Computed values

compound & space group & system & theory & remark & result \\
\hline
Ba2MgAl3Ge4 & C222 & - & SOGGA & - & DOS within ~0.4 eV of E_F 0.310 states/eV per atom \\
In4Se3S & - & neutral missing indium atom (site 3 of 8) in a sheet, 32-atom cell & r2SCAN & - & z_max − z_min of the atomic positions 5.530 Å; mean outward relaxation of the nearest neighbours around the defect -0.781 Å; largest displacement of a host atom 1.308 Å \\
L12 FePd3 & - & iridium incorporated on the iron sublattice, 1 in 8 & r2SCAN+rVV10 & - & DOS within ~0.4 eV of E_F 0.782 states/eV per atom; near-E_F spin polarization -48.96 %; highest spin magnetic moment among all atomic sites 3.614 μB \\
(11-20)-oriented ZrNb3C3 surface & R3m & 7.9 Å film & r2SCAN & - & E_vac − E_F 3.36 eV \\
BaAu2AgGa & I-4m2 & (100) surface, 6.7 Å film & HSE06 & - & E_vac − E_F 3.46 eV \\
Sc2Zn3Al & P63/mmc & - & MS-B86bl & doubtful: it includes the strain energy of another functional's geometry & enthalpy of formation -0.41 eV atom⁻¹ \\
YScN2 & C2/m & neutral missing scandium atom (site 1 of 2), 32-atom cell & HSE06 & doubtful: the moment doesn't fit the electron count, so bands are partly filled on this k-mesh & calculated maximum gap around the Fermi energy 0.814 eV; calculated energy gap between occupied and unoccupied states 0.000 eV; cell spin magnetic moment 2 μB; highest spin magnetic moment among all atomic sites 0.635 μB \\
(11-20)-oriented YSiO surface & R-3m & 9.4 Å film & rev-vdW-DF2 & doubtful: it includes the strain energy of another functional's geometry & γ_surf 1.53 J/m² \\
Au5Ag4Zn & P4/mmm & - & r2SCAN+SOC & - & DOS within ~0.2 eV of E_F 0.245 states/eV per atom \\
InGa4NAs4 & Cm & - & HSE06 & - & calculated energy gap between occupied and unoccupied states 0.163 eV \\
Sb4Te3 & R-3m & - & PBE0 & doubtful & calculated maximum gap around the Fermi energy 0.628 eV; calculated energy gap between occupied and unoccupied states 0.628 eV \\
(11-20)-oriented GaAlPAs surface & P3m1 & 7.8 Å film & TASK & - & electron affinity 3.40 eV \\